Relaxed structures from a DFT study of Re on Mo's site at the 1/2⟨111⟩ 71° mixed dislocation in Mo (Im-3m)

They can include metastable forms and reference structures, such as a clean host or a free molecule. Learned potentials proposed many of the starting structures, and made any amorphous part.

The defect in the dipole's cell (Mo608Re), relaxed in PBEsol with the first 411 atoms held:
609
Lattice="37.2058 0 -0.4518 1.2365 31.0146 0.4354 0 0 8.1315" pbc="T T T"
Mo 25.064 1.937 -0.149
Mo 32.927 1.933 -0.083
Mo 28.993 4.07 -0.117
Mo 36.82 4.25 -0.085
Mo 21.181 4.267 -0.144
Mo 25.13 6.333 -0.12
Mo 32.86 6.316 -0.112
Mo 17.371 6.608 -0.111
Mo 28.992 8.49 -0.117
Mo 36.648 8.634 -0.127
Mo 21.357 8.67 -0.1
Mo 13.905 9.036 0.001
Mo 17.725 11.089 -0.047
Mo 14.124 13.567 0.037
Mo 17.855 15.637 0.018
Mo 10.41 11.468 0.111
Mo 10.399 15.875 0.106
Mo 6.924 9.01 0.228
Mo 6.688 13.537 0.182
Mo 22.271 30.952 0.219
Mo 3.434 6.584 0.337
Mo 3.089 11.046 0.273
Mo 30.23 30.675 0.32
Mo 3.693 2.279 0.429
Mo 7.634 4.643 0.438
Mo 38.205 30.953 0.424
Mo 7.77 0.3 0.521
Mo 15.705 0.194 0.643
Mo 11.747 2.535 0.604
Mo 19.779 2.158 0.719
Mo 15.888 4.507 0.737
Mo 11.963 6.821 0.708
Mo 27.685 1.873 0.775
Mo 35.569 2.031 0.842
Mo 31.592 4.093 0.797
Mo 23.794 4.17 0.767
Mo 27.705 6.286 0.785
Mo 35.445 6.386 0.794
Mo 19.969 6.503 0.786
Mo 31.546 8.502 0.784
Mo 23.896 8.584 0.795
Mo 16.336 8.886 0.841
Mo 20.198 10.967 0.831
Mo 16.582 13.432 0.902
Mo 5.072 28.987 0.946
Mo 9.275 9.206 1.041
Mo 12.848 11.391 0.952
Mo 9.16 13.642 1.036
Mo 12.898 15.846 0.98
Mo 16.654 17.957 0.961
Mo 9.136 18.08 1.014
Mo 5.331 20.204 1.024
Mo 12.914 20.298 0.997
Mo 16.745 22.435 0.993
Mo 9.094 22.517 1.004
Mo 5.196 24.632 0.994
Mo 12.935 24.733 1.003
Mo 16.847 26.849 1.021
Mo 9.049 26.926 0.991
Mo 12.955 29.146 1.013
Mo 5.542 11.198 1.137
Mo 5.418 15.718 1.07
Mo 20.862 28.861 1.069
Mo 24.936 30.825 1.146
Mo 6.079 6.699 1.244
Mo 1.978 8.735 1.219
Mo 2.253 4.361 1.279
Mo 32.871 30.719 1.268
Mo 2.436 0.066 1.365
Mo 6.379 2.417 1.367
Mo 36.948 28.74 1.36
Mo 10.411 0.344 1.469
Mo 10.405 4.759 1.465
Mo 18.37 0.067 1.57
Mo 22.428 2.039 1.639
Mo 14.434 2.425 1.569
Mo 30.302 1.872 1.702
Mo 26.396 4.1 1.68
Mo 34.199 4.157 1.712
Mo 18.549 4.379 1.656
Mo 30.28 6.28 1.691
Mo 22.553 6.41 1.687
Mo 14.726 6.717 1.691
Mo 26.442 8.519 1.693
Mo 34.1 8.553 1.686
Mo 18.83 8.77 1.719
Mo 22.694 10.862 1.719
Mo 15.277 11.234 1.798
Mo 19.039 13.299 1.776
Mo 19.135 17.845 1.843
Mo 11.562 9.219 1.891
Mo 11.65 13.653 1.893
Mo 7.902 15.827 1.942
Mo 15.384 15.757 1.855
Mo 11.649 18.09 1.903
Mo 15.437 20.244 1.889
Mo 7.852 20.278 1.916
Mo 19.283 22.349 1.888
Mo 3.993 22.384 1.915
Mo 11.648 22.529 1.905
Mo 7.78 24.703 1.9
Mo 15.511 24.686 1.909
Mo 3.821 26.769 1.873
Mo 19.46 26.752 1.932
Mo 11.648 26.949 1.905
Mo 7.714 29.086 1.871
Mo 15.577 29.082 1.937
Mo 7.973 11.368 1.982
Mo 4.231 13.387 2.03
Mo 4.138 17.908 1.959
Mo 23.527 28.731 1.992
Mo 0.83 6.478 2.149
Mo 4.482 8.855 2.097
Mo 0.609 10.919 2.105
Mo 27.591 30.718 2.084
Mo 1.02 2.149 2.216
Mo 4.919 4.491 2.198
Mo 8.834 6.815 2.218
Mo 35.532 30.827 2.206
Mo 5.109 0.192 2.293
Mo 9.07 2.532 2.331
Mo 13.05 0.301 2.416
Mo 17.114 2.289 2.507
Mo 13.177 4.653 2.495
Mo 25.064 1.937 2.562
Mo 32.927 1.933 2.628
Mo 28.993 4.07 2.593
Mo 36.82 4.25 2.625
Mo 21.181 4.267 2.567
Mo 25.13 6.333 2.59
Mo 32.86 6.316 2.599
Mo 17.371 6.608 2.6
Mo 28.992 8.49 2.594
Mo 36.648 8.634 2.584
Mo 21.357 8.67 2.61
Mo 13.905 9.036 2.712
Mo 17.725 11.089 2.663
Mo 14.124 13.567 2.748
Mo 17.855 15.637 2.729
Mo 2.414 28.87 2.735
Mo 10.41 11.467 2.822
Mo 10.399 15.875 2.816
Mo 6.629 18.014 2.839
Mo 14.158 18.044 2.789
Mo 17.947 20.157 2.78
Mo 10.383 20.311 2.812
Mo 6.541 22.465 2.813
Mo 14.199 22.5 2.805
Mo 18.088 24.609 2.811
Mo 10.36 24.739 2.807
Mo 6.441 26.862 2.786
Mo 14.244 26.919 2.819
Mo 10.339 29.147 2.796
Mo 6.924 9.01 2.939
Mo 6.688 13.537 2.893
Mo 18.212 28.98 2.86
Mo 22.271 30.952 2.93
Mo 3.434 6.584 3.047
Mo 3.089 11.046 2.983
Mo 30.23 30.675 3.031
Mo 3.693 2.279 3.139
Mo 7.634 4.643 3.148
Mo 38.205 30.953 3.135
Mo 7.77 0.3 3.232
Mo 11.747 2.535 3.315
Mo 15.705 0.194 3.353
Mo 19.779 2.158 3.43
Mo 15.888 4.507 3.448
Mo 11.963 6.821 3.419
Mo 27.685 1.873 3.485
Mo 31.592 4.093 3.508
Mo 23.794 4.17 3.477
Mo 27.705 6.286 3.495
Mo 35.445 6.386 3.505
Mo 19.969 6.503 3.497
Mo 31.546 8.502 3.495
Mo 23.896 8.584 3.505
Mo 20.198 10.967 3.542
Mo 35.569 2.031 3.553
Mo 16.336 8.886 3.552
Mo 16.582 13.432 3.612
Mo 12.848 11.391 3.662
Mo 9.16 13.642 3.746
Mo 12.898 15.846 3.691
Mo 16.654 17.957 3.672
Mo 9.136 18.08 3.725
Mo 5.331 20.204 3.735
Mo 12.914 20.298 3.707
Mo 16.745 22.435 3.704
Mo 9.094 22.517 3.714
Mo 5.196 24.632 3.704
Mo 12.935 24.733 3.714
Mo 16.847 26.849 3.732
Mo 9.049 26.926 3.701
Mo 5.072 28.987 3.657
Mo 12.955 29.146 3.724
Mo 9.274 9.205 3.752
Mo 5.542 11.198 3.848
Mo 5.418 15.718 3.78
Mo 20.862 28.861 3.78
Mo 1.978 8.735 3.929
Mo 24.936 30.825 3.857
Mo 2.253 4.361 3.99
Mo 6.079 6.699 3.954
Mo 32.871 30.719 3.978
Mo 2.436 0.066 4.075
Mo 6.379 2.417 4.078
Mo 36.948 28.74 4.071
Mo 10.411 0.344 4.179
Mo 10.405 4.759 4.176
Mo 18.37 0.067 4.28
Mo 22.428 2.039 4.349
Mo 14.434 2.425 4.279
Mo 30.302 1.872 4.413
Mo 26.396 4.1 4.39
Mo 34.199 4.157 4.423
Mo 18.549 4.379 4.367
Mo 30.28 6.28 4.402
Mo 22.553 6.41 4.398
Mo 14.726 6.717 4.402
Mo 26.442 8.519 4.404
Mo 34.1 8.553 4.396
Mo 18.83 8.77 4.429
Mo 22.694 10.862 4.429
Mo 15.277 11.234 4.509
Mo 19.039 13.299 4.487
Mo 11.562 9.219 4.602
Mo 11.65 13.653 4.603
Mo 15.384 15.757 4.565
Mo 19.135 17.845 4.553
Mo 11.649 18.09 4.613
Mo 15.437 20.244 4.6
Mo 7.852 20.278 4.627
Mo 19.283 22.349 4.599
Mo 3.993 22.384 4.626
Mo 11.648 22.529 4.616
Mo 7.78 24.703 4.61
Mo 15.511 24.686 4.619
Mo 3.821 26.769 4.584
Mo 19.46 26.752 4.642
Mo 11.648 26.949 4.616
Mo 7.714 29.086 4.581
Mo 15.577 29.082 4.647
Mo 7.973 11.368 4.693
Mo 4.231 13.387 4.741
Mo 7.902 15.827 4.653
Mo 4.138 17.908 4.669
Mo 23.527 28.731 4.703
Mo 4.482 8.855 4.808
Mo 0.609 10.919 4.816
Mo 27.591 30.718 4.794
Mo 1.02 2.149 4.926
Mo 4.919 4.491 4.909
Mo 0.83 6.478 4.86
Mo 8.834 6.815 4.928
Mo 35.532 30.827 4.917
Mo 5.109 0.192 5.004
Mo 9.07 2.532 5.041
Mo 13.05 0.301 5.126
Mo 17.114 2.289 5.218
Mo 13.177 4.653 5.205
Mo 25.064 1.937 5.272
Mo 32.927 1.933 5.338
Mo 28.993 4.07 5.304
Mo 36.82 4.25 5.336
Mo 21.181 4.267 5.277
Mo 25.13 6.333 5.301
Mo 32.86 6.316 5.309
Mo 17.371 6.608 5.31
Mo 28.992 8.49 5.304
Mo 36.648 8.634 5.294
Mo 21.357 8.67 5.321
Mo 13.905 9.036 5.422
Mo 17.725 11.089 5.374
Mo 17.855 15.637 5.439
Mo 2.414 28.87 5.445
Mo 10.41 11.467 5.532
Mo 14.124 13.567 5.459
Mo 10.399 15.875 5.527
Mo 14.158 18.044 5.5
Mo 17.947 20.157 5.49
Mo 10.383 20.311 5.522
Mo 6.541 22.465 5.524
Mo 14.199 22.5 5.516
Mo 18.088 24.609 5.522
Mo 10.36 24.739 5.518
Mo 6.441 26.862 5.497
Mo 14.244 26.919 5.529
Mo 10.339 29.147 5.507
Mo 6.924 9.01 5.649
Mo 6.688 13.537 5.603
Mo 6.629 18.014 5.55
Mo 18.212 28.98 5.57
Mo 22.271 30.952 5.64
Mo 3.089 11.046 5.694
Mo 30.23 30.675 5.741
Mo 3.693 2.279 5.85
Mo 3.434 6.584 5.758
Mo 38.205 30.953 5.845
Mo 7.77 0.3 5.942
Mo 7.634 4.642 5.859
Mo 11.747 2.535 6.025
Mo 15.705 0.194 6.064
Mo 19.779 2.158 6.14
Mo 11.963 6.821 6.129
Mo 27.685 1.873 6.196
Mo 31.592 4.093 6.218
Mo 23.794 4.17 6.188
Mo 15.888 4.507 6.158
Mo 27.705 6.286 6.206
Mo 35.445 6.386 6.215
Mo 19.969 6.503 6.207
Mo 31.546 8.502 6.205
Mo 23.896 8.584 6.216
Mo 35.569 2.031 6.263
Mo 16.336 8.886 6.262
Mo 20.198 10.967 6.252
Mo 16.582 13.432 6.323
Mo 12.848 11.39 6.373
Mo 12.898 15.846 6.401
Mo 16.654 17.957 6.382
Mo 9.136 18.08 6.435
Mo 5.331 20.204 6.445
Mo 12.914 20.298 6.418
Mo 16.745 22.435 6.415
Mo 9.094 22.517 6.425
Mo 5.196 24.632 6.415
Mo 12.935 24.733 6.424
Mo 16.847 26.849 6.442
Mo 9.049 26.926 6.412
Mo 5.072 28.987 6.367
Mo 12.955 29.146 6.434
Mo 9.274 9.206 6.463
Mo 9.16 13.642 6.457
Mo 5.418 15.718 6.491
Mo 20.862 28.861 6.49
Mo 1.978 8.735 6.64
Mo 5.542 11.198 6.558
Mo 24.936 30.826 6.567
Mo 2.253 4.361 6.7
Mo 6.079 6.699 6.665
Mo 32.871 30.719 6.689
Mo 2.436 0.066 6.786
Mo 6.379 2.417 6.789
Mo 36.948 28.74 6.781
Mo 10.411 0.344 6.89
Mo 10.405 4.758 6.887
Mo 18.37 0.067 6.991
Mo 14.434 2.425 6.99
Mo 30.302 1.872 7.124
Mo 22.428 2.039 7.06
Mo 26.396 4.1 7.101
Mo 34.199 4.157 7.134
Mo 18.549 4.379 7.078
Mo 30.28 6.28 7.113
Mo 22.553 6.41 7.109
Mo 14.726 6.717 7.113
Mo 26.442 8.519 7.115
Mo 34.1 8.553 7.107
Mo 18.83 8.77 7.14
Mo 22.694 10.862 7.14
Mo 15.277 11.234 7.22
Mo 19.039 13.299 7.198
Mo 11.562 9.219 7.313
Mo 11.65 13.653 7.314
Mo 15.384 15.757 7.276
Mo 19.135 17.845 7.264
Mo 11.649 18.09 7.324
Mo 15.437 20.244 7.311
Mo 7.852 20.278 7.338
Mo 19.283 22.349 7.31
Mo 3.993 22.384 7.337
Mo 11.648 22.529 7.327
Mo 7.78 24.703 7.321
Mo 15.511 24.686 7.33
Mo 3.821 26.769 7.295
Mo 11.648 26.949 7.327
Mo 7.714 29.086 7.292
Mo 7.973 11.368 7.404
Mo 7.902 15.827 7.364
Mo 4.138 17.908 7.38
Mo 19.46 26.752 7.353
Mo 23.527 28.731 7.413
Mo 15.577 29.082 7.358
Mo 4.482 8.855 7.519
Mo 0.609 10.919 7.527
Mo 4.231 13.387 7.452
Mo 27.591 30.718 7.504
Mo 1.02 2.149 7.637
Mo 4.919 4.491 7.62
Mo 0.83 6.478 7.571
Mo 8.834 6.815 7.639
Mo 35.532 30.827 7.627
Mo 5.109 0.192 7.715
Mo 13.05 0.301 7.837
Mo 9.07 2.532 7.752
Mo 17.114 2.289 7.929
Mo 13.177 4.653 7.916
Mo 14.158 18.044 8.211
Mo 17.947 20.157 8.201
Mo 10.383 20.311 8.233
Mo 6.541 22.465 8.235
Mo 14.199 22.5 8.227
Mo 18.088 24.609 8.233
Mo 10.36 24.739 8.229
Mo 6.441 26.862 8.208
Mo 14.244 26.919 8.24
Mo 2.414 28.87 8.156
Mo 10.339 29.147 8.218
Mo 6.629 18.014 8.261
Mo 18.212 28.98 8.281
Mo 36.503 13.111 -0.169
Mo 32.738 15.193 -0.154
Mo 32.788 10.741 -0.127
Mo 25.204 10.776 -0.1
Mo 28.992 12.929 -0.113
Mo 21.506 13.174 -0.055
Mo 25.257 15.262 -0.066
Mo 21.603 17.72 0.012
Mo 25.365 19.785 -0.01
Mo 21.81 22.249 0.07
Mo 25.911 24.301 0.097
Mo 22.092 26.64 0.132
Mo 2.95 15.581 0.201
Mo 26.208 28.593 0.22
Mo 30.236 26.254 0.323
Mo 34.261 28.601 0.421
Mo 34.564 24.319 0.547
Mo 35.222 15.301 0.72
Mo 31.479 17.382 0.749
Mo 35.104 19.82 0.657
Mo 31.366 21.803 0.746
Mo 27.727 10.721 0.792
Mo 35.309 10.814 0.765
Mo 31.504 12.94 0.775
Mo 23.987 13.063 0.827
Mo 27.74 15.168 0.811
Mo 27.8 19.628 0.83
Mo 20.321 15.509 0.894
Mo 24.06 17.587 0.887
Mo 24.305 22.132 0.947
Mo 20.443 20.052 0.957
Mo 1.458 22.284 1.023
Mo 20.672 24.515 1.002
Mo 1.183 26.657 0.961
Mo 1.665 17.776 1.083
Mo 28.672 24.198 1.082
Mo 24.753 26.512 1.051
Mo 1.771 13.242 1.159
Mo 28.895 28.482 1.184
Mo 33.007 26.374 1.35
Mo 37.551 19.972 1.518
Mo 37.208 24.435 1.453
Mo 37.691 15.437 1.589
Mo 33.953 17.483 1.608
Mo 33.717 22.007 1.563
Mo 30.257 10.708 1.687
Mo 26.484 12.977 1.711
Mo 34.011 13.005 1.66
Mo 30.24 15.147 1.683
Mo 30.233 19.551 1.672
Mo 22.786 15.382 1.77
Mo 26.519 17.453 1.751
Mo 22.916 19.93 1.836
Mo 26.739 21.983 1.787
Mo 23.269 24.411 1.899
Mo 27.464 26.364 2.006
Mo 31.571 28.485 2.168
Mo 31.811 24.197 2.279
Mo 35.722 26.528 2.302
Mo 36.159 22.163 2.405
Mo 36.502 13.111 2.541
Mo 36.41 17.631 2.472
Mo 32.667 19.649 2.522
Mo 32.788 10.742 2.583
Mo 25.204 10.776 2.61
Mo 28.992 12.93 2.598
Mo 32.737 15.196 2.555
Mo 25.256 15.263 2.645
Mo 28.992 17.368 2.608
Mo 29.08 21.797 2.611
Mo 21.506 13.174 2.656
Mo 21.603 17.72 2.723
Mo 25.368 19.786 2.698
Mo 2.827 20.1 2.847
Mo 21.81 22.249 2.781
Mo 25.912 24.301 2.807
Mo 2.605 24.541 2.803
Mo 22.092 26.64 2.843
Mo 2.95 15.581 2.911
Mo 26.208 28.593 2.931
Mo 30.236 26.255 3.034
Mo 34.261 28.601 3.132
Mo 34.564 24.319 3.257
Mo 35.222 15.301 3.43
Mo 35.096 19.819 3.368
Mo 27.727 10.721 3.502
Mo 35.309 10.815 3.475
Mo 31.504 12.939 3.485
Mo 23.987 13.063 3.538
Mo 27.744 15.177 3.522
Mo 31.48 17.378 3.465
Mo 27.795 19.628 3.547
Mo 31.368 21.81 3.459
Mo 20.321 15.509 3.605
Mo 24.06 17.587 3.597
Mo 20.443 20.052 3.668
Mo 24.306 22.133 3.657
Mo 1.457 22.283 3.734
Mo 20.672 24.515 3.713
Mo 1.182 26.657 3.672
Mo 1.664 17.776 3.793
Mo 28.671 24.191 3.792
Mo 24.753 26.512 3.762
Mo 1.771 13.242 3.869
Mo 28.895 28.481 3.895
Mo 33.007 26.374 4.061
Mo 37.552 19.972 4.228
Mo 37.208 24.435 4.164
Mo 37.691 15.437 4.3
Mo 33.952 17.482 4.32
Mo 33.716 22.008 4.275
Mo 30.257 10.708 4.398
Mo 26.483 12.976 4.421
Mo 34.011 13.006 4.371
Mo 30.242 15.147 4.396
Mo 30.23 19.551 4.396
Mo 22.786 15.382 4.481
Mo 26.518 17.454 4.463
Mo 22.917 19.93 4.545
Mo 26.739 21.983 4.499
Mo 23.269 24.411 4.61
Mo 27.464 26.364 4.716
Mo 31.571 28.485 4.879
Mo 31.81 24.204 4.99
Mo 35.722 26.528 5.012
Mo 36.159 22.163 5.115
Mo 36.41 17.631 5.181
Mo 32.663 19.649 5.238
Mo 32.788 10.741 5.293
Mo 25.204 10.776 5.32
Mo 28.992 12.93 5.307
Mo 36.502 13.11 5.251
Mo 32.741 15.188 5.266
Mo 28.993 17.372 5.324
Mo 29.082 21.789 5.324
Mo 21.506 13.174 5.366
Mo 25.257 15.263 5.355
Mo 21.602 17.72 5.433
Mo 25.359 19.786 5.409
Mo 21.81 22.249 5.491
Mo 25.912 24.301 5.518
Mo 2.605 24.541 5.513
Mo 2.95 15.581 5.622
Mo 2.826 20.099 5.557
Mo 22.092 26.64 5.553
Mo 26.208 28.593 5.641
Mo 30.235 26.255 5.744
Mo 34.261 28.601 5.842
Mo 34.564 24.319 5.967
Mo 35.222 15.3 6.141
Mo 35.099 19.819 6.076
Mo 27.727 10.721 6.213
Mo 35.309 10.815 6.186
Mo 31.504 12.939 6.196
Mo 23.987 13.063 6.248
Mo 27.743 15.174 6.232
Mo 31.482 17.376 6.177
Mo 31.372 21.81 6.173
Mo 20.321 15.509 6.315
Mo 24.059 17.587 6.308
Mo 27.788 19.629 6.258
Mo 20.443 20.052 6.378
Mo 24.304 22.133 6.368
Mo 1.457 22.284 6.444
Mo 20.672 24.515 6.423
Mo 1.183 26.657 6.382
Mo 1.665 17.776 6.504
Mo 28.672 24.19 6.502
Mo 24.752 26.512 6.472
Mo 1.771 13.242 6.58
Mo 28.894 28.481 6.606
Mo 33.008 26.375 6.772
Mo 37.553 19.972 6.938
Mo 37.208 24.435 6.874
Mo 37.691 15.437 7.01
Mo 33.954 17.482 7.03
Mo 33.721 22.006 6.985
Mo 30.257 10.708 7.108
Mo 26.483 12.975 7.131
Mo 34.012 13.004 7.082
Mo 30.241 15.146 7.105
Re 30.231 19.546 7.1
Mo 22.786 15.382 7.191
Mo 26.517 17.452 7.173
Mo 26.734 21.982 7.208
Mo 22.915 19.93 7.257
Mo 23.269 24.411 7.321
Mo 27.463 26.364 7.426
Mo 31.571 28.485 7.589
Mo 31.812 24.197 7.702
Mo 35.723 26.528 7.723
Mo 36.161 22.163 7.826
Mo 36.411 17.631 7.892
Mo 32.674 19.65 7.942
Mo 28.99 17.366 8.028
Mo 29.076 21.797 8.029
Mo 2.605 24.541 8.224
Mo 2.826 20.099 8.268
